## MoSeTe (space group Imm2), Imm2 order with 65% unlike pairs
BLYP results
average electron effective mass: 0.62 m₀